First-principles data

ZrCl$_4$ adsorption on Si(100)-2×1 with a single Br on each atom of every dimer, molecularly adsorbed at 0.85 per nm²
functional: HSE06-D3//r2SCAN+rVV10
remark: not checked against measurements
adsorption energy (negative if bound): -0.50 eV

hydroxylated m-HfO$_2$(-111) with terminal and bridging OH coverages of 2.3 and 2.3 nm⁻², surface O atom (bonded to Hf, and to Zr of the adsorbate; 0.1 Å above the adsorbate-free surface's top heavy atom) beside the adsorbed product of the step O-H* + O-Zr(OH)3* → (O)2Zr(OH)2* + H2O (earlier: ZrCl4 binds at O-H and loses Cl as HCl, then H2O replaces the grafted group's Cl with OH, releasing HCl (three times)), θ = 0.76 nm⁻²
functional: HSE06 ΔSCF on r2SCAN+rVV10 geometries
remark: its lab check passed, but had no case like this; the product may have lower forms
binding energy E$_b$ of the oxygen 1s level with respect to the vacuum level of the surface without adsorbates (calibrated to one measured line): 535.03 eV
ΔBE(O 1s) vs. the substrate peak: -0.17 eV

Sn_Si substitutional defect at the (113) twin boundary in C54-type TiSi$_2$, substituting on the most open Si site, one solute atom per 0.72 nm², with a the shortest axis and c the longest
functional: r2SCAN
remark: not checked against measurements
E$_{seg}$ relative to a substitutional site in bulk TiSi$_2$ (negative if bound): -1.06 eV

Au (#225), solute Si atoms
functional: PBEsol on r2SCAN geometries
remark: the same calculation in r2SCAN missed its lab check on differences between solutes; this route is in doubt
equilibrium E$_a$ for diffusion via vacancies, from the ground-state site: 0.70 eV

amorphous InGaO_x (In/Ga = 1/2), O atom (of a hydroxyl; neighbours Ga at 1.85 Å (which has 4 O), In at 2.15 Å (6 O); H at 0.974 Å; 0.97 Å from the defect) at interstitial H (charge +1; as a hydroxyl; nearest metals Ga at 2.4 Å, In at 2.6 Å, In at 2.7 Å, In at 3.0 Å and Ga at 3.1 Å)
functional: LAK with a full core hole on r2SCAN geometries
remark: such values missed their lab check; a learned potential made the glass
change in oxygen K-edge X-ray absorption onset energy from that of the same atom without the defect: 2.23 eV
O K-edge XAS centroid shift vs. the same atom in the defect-free structure: 1.17 eV

O-site N near the a-Al$_2$O$_3$/a-In$_3$GaZn$_2$O$_8$ interface, site in the amorphous In$_3$GaZn$_2$O$_8$ film, 0.1 Å off interface 1, bonds to 1 aluminum, 1 gallium and 1 indium
functional: TASK
remark: one site in one model; the glass itself may hold the carrier; includes a wider rearrangement of the stack; not converged with the cell's size; an unsure charge correction; its depth differs with its charge; the same calculation in HSE06 missed its lab check
ε(+5/+4) − E$_{VBM}$, a-In$_3$GaZn$_2$O$_8$: 0.11 eV
ε(+4/+3) − E$_{VBM}$, a-In$_3$GaZn$_2$O$_8$: 0.92 eV

reaction SiH3N(CH3)2* → SiH2N(CH3)2* + H* on Si-terminated IrSi(011) (axes b < a < c) precovered with 3.8 N(CH3)2 per nm², A = 1.57 nm²
functional: harmonic transition-state theory on RPBE//rev-vdW-DF2
remark: the layer rearranges into a higher form than its reference, and a lower one may exist; it may split as it lands; may be too fast, as any rise to the separated fragments isn't counted; the reactant is unbound in this method, so this means little
log10 k$_{fwd}$ (s⁻¹) at 200 °C: 9.6
log10 k$_{fwd}$ (s⁻¹) at 300 °C: 10.1
log10 k$_{fwd}$ (s⁻¹) at 400 °C: 10.5

GaAs(001)-β2(2×4), clean, reaction CBr4(g) → CBr3* + Br* (dissociative adsorption) at the two atoms of one dimer (bare As and bare As), topmost dimer, cell area 2.55 nm²
functional: r2SCAN+rVV10
remark: not checked against measurements
E(product) − E(separated reactants): -1.18 eV

amorphous GaZnO_x (Ga/Zn = 2/1), O atom (bonded to 3 Ga and 1 Zn; to 3 Ga without the defect; 2.61 Å from the defect) at interstitial H (charge -1; as a hydroxyl; nearest metals Ga at 2.4 Å, Zn at 2.7 Å, Ga at 2.8 Å, Ga at 3.0 Å and Ga at 3.0 Å)
functional: LAK on r2SCAN geometries
remark: such values missed their lab check; a learned potential made the glass; metals trap two of the electrons
¹⁷O QCC (C_Q): 1.14 MHz

the gas-phase abstraction Ni(tmeda)Cl2 + Cl → Ni(CH3N(CH2)CH2CH2N(CH3)CH3)Cl2 + HCl, tmeda: tetramethylethylenediamine
functional: ωB97X-D3(BJ)
remark: spin-contaminated
molar reaction entropy Δ$_r$S at T = 298 K and p = 1 bar: 22.1 J/(mol K)
ZPE contribution to the enthalpy of reaction: -15.1 kJ/mol

amorphous InZnO_x (In/Zn = 1/2), Zn atom (with a share of the trapped electrons; neighbours O at 1.88 and 1.95 Å; nearest metal Zn at 2.44 Å; 2.88 Å from the defect) at an O vacancy holding one H (charge -1; as H on metal; the missing O was bonded to 4 Zn; nearest metals Zn at 1.8 Å, Zn at 1.8 Å, Zn at 2.0 Å, Zn at 2.1 Å and Zn at 2.9 Å)
functional: LAK on r2SCAN geometries
remark: such values missed their lab check; a learned potential made the glass; it may ionize in a larger cell; metals trap two of the electrons, and in HSE06 such forms are almost never as stable as charge +1
C_Q(⁶⁷Zn): 47.0 MHz
electric-field-gradient (EFG) asymmetry η: 0.52

siloxane-terminated α-quartz SiO$_2$(0001), band of the antisymmetric Si-O stretch of O bonded to two Si (one mode per cell) at the reacting site after the step SiMe3(NMe2) → SiMe3* + NMe2*, simulation cell of 1.4 nm²
functional: PBEsol
remark: not checked against measurements; the product may have lower forms; rough, from few k-points
IR band intensity per simulation cell (sum over both field directions parallel to the surface): 240 km/mol